PBEsol run on Ru2CoPt4Cu in P4/mmm finished: bulk modulus B = 268 GPa
HSE12s run on BaYMn4P4 in P4/mmm, under 3 GPa (remark: doubtful) finished: bulk modulus B = 67 GPa
SevenNet-l3i5 (machine-learned potential) run on LiSc2RuO6 in C2/m finished: bulk modulus B = 68 GPa
PET-OMat-S (machine-learned potential) run on TiMn4In in F-43m finished: bulk modulus B = 148 GPa